- MgBeSiS4 (I-4): r2SCAN+rVV10 magnetic moment per atom 0.00 μB per atom
- InCTe (P-6m2, hexagonal): r2SCAN+rVV10 magnetic moment per atom 0.00 μB per atom
- Al5Nb3O12 (P-3c1, trigonal): r2SCAN+rVV10 magnetic moment per atom 0.00 μB per atom
- Mo2AlGe3 (C2, monoclinic): r2SCAN (remark: the magnetic order is undecided) magnetic moment per atom 0.05 μB per atom
- Os2VSi (Fm-3m, cubic): r2SCAN (remark: the magnetic order is undecided) magnetic moment per atom 0.00 μB per atom
- PbHfSe3 (Pnma, orthorhombic): r2SCAN+rVV10 magnetic moment per atom 0.00 μB per atom
- ErCuO2 (P63/mmc, hexagonal): HSE06 (remark: 4f moments left out) magnetic moment per atom 0.00 μB per atom
- Ba8PtTe5 (R-3m, rhombohedral): r2SCAN+rVV10 magnetic moment per atom 0.00 μB per atom
- NaBaMgGaSe4 (I-4, tetragonal): PBEsol magnetic moment per atom 0.00 μB per atom
- CoGaAs (F-43m): r2SCAN magnetic moment per atom 0.00 μB per atom
- Ca(OF2)2(PF6)2 (P-1): r2SCAN+rVV10 magnetic moment per atom 0.00 μB per atom
- TeO (P42/mmc): r2SCAN magnetic moment per atom 0.00 μB per atom
- LaTaO4 (Pca21, orthorhombic): r2SCAN magnetic moment per atom 0.00 μB per atom
- ZnHfN2 (Pna21, orthorhombic): r2SCAN magnetic moment per atom 0.00 μB per atom
- double perovskite Cs2CuSbCl6: r2SCAN+U+rVV10 magnetic moment per atom 0.00 μB per atom
- Fe5Co4Al (R-3m, rhombohedral): r2SCAN magnetic moment per atom 1.96 μB per atom
- Mg3Nb2N5 (C2/m, monoclinic): r2SCAN magnetic moment per atom 0.00 μB per atom
- Ta2CAs2 (R-3m, rhombohedral): vdW-DF3-opt2 magnetic moment per atom 0.00 μB per atom
- KPrCd2S4 (P-3m1): r2SCAN (remark: 4f moments left out) magnetic moment per atom 0.00 μB per atom
- BaPb3Fe2Nb2O12 (P42nm, tetragonal): r2SCAN magnetic moment per atom 0.00 μB per atom
- Cu3SiO4 (I-42m, tetragonal): r2SCAN+U magnetic moment per atom 0.00 μB per atom
- GaAl2N3 (Pnnm, orthorhombic): HSEsol magnetic moment per atom 0.00 μB per atom
- PtAl2V2Te7 (P3m1, trigonal): r2SCAN+D4 magnetic moment per atom 0.00 μB per atom
- Ti2Nb2W2Zn (I4mm, tetragonal): LDA magnetic moment per atom 0.00 μB per atom
- TiTaO4 (Pc): r2SCAN+U (remark: the magnetic order is undecided) magnetic moment per atom 0.17 μB per atom
- LaIr3SiB (P-6m2): r2SCAN magnetic moment per atom 0.00 μB per atom
- beta-VO(PO4) (Pnma, orthorhombic): r2SCAN+U magnetic moment per atom 0.00 μB per atom
- ZrRuRhGa (F-43m, cubic): revTPSS magnetic moment per atom 0.00 μB per atom
- IrPdIn2 (Fm-3m, cubic): r2SCAN magnetic moment per atom 0.00 μB per atom
- SrLaZnGaSbAsO2 (R3m, rhombohedral): r2SCAN+rVV10 magnetic moment per atom 0.00 μB per atom
- Cu5V2O8 (P-1): r2SCANh (remark: the magnetic order is undecided) magnetic moment per atom 0.07 μB per atom
- TlBa6Zr6SbO21 (R-3, rhombohedral): r2SCAN magnetic moment per atom 0.00 μB per atom